Simulation summary

With r²SCAN, we obtain for Mo2N5Y in Pmmn a density of 5.37 g/cm³, an energy above competing phases of 86 meV/atom, a cohesive energy of 5.69 eV/atom and a states at Fermi level of 0.01 per eV per atom.
With r²SCAN+rVV10, we obtain for HfMo2O8 in C2/c a density of 6.61 g/cm³ and a cohesive energy of 6.30 eV/atom.
Calculations on O5Sn3V in P21/c with r²SCAN+U+rVV10 yield a density of 5.76 g/cm³ and an energy above competing phases of 37 meV/atom.
With r²SCAN, we obtain for CoFe2IrY2 in C2/m a density of 8.90 g/cm³, an energy above competing phases of 115 meV/atom, a cohesive energy of 5.25 eV/atom and a states at Fermi level of 0.49 per eV per atom.
Calculations on CuMnS4 in P21/c with r²SCAN yield a density of 3.98 g/cm³, an energy above competing phases of 59 meV/atom, a cohesive energy of 3.61 eV/atom and a states at Fermi level of 0.29 per eV per atom.
With r²SCAN+rVV10, we obtain for Ni3Te4 in C2/m a density of 8.13 g/cm³, an energy above competing phases of 19 meV/atom, a cohesive energy of 3.75 eV/atom and a states at Fermi level of 0.53 per eV per atom.
Calculations on Ba2C2Os in Immm with r²SCAN yield a density of 7.64 g/cm³, an energy above competing phases of 260 meV/atom, a cohesive energy of 5.32 eV/atom and a states at Fermi level of 0.25 per eV per atom.
Calculations on TiCoNi2Sb4 in P4/mmm with r²SCAN+rVV10 yield a density of 7.07 g/cm³, an energy above competing phases of 341 meV/atom, a cohesive energy of 3.92 eV/atom and a states at Fermi level of 0.33 per eV per atom.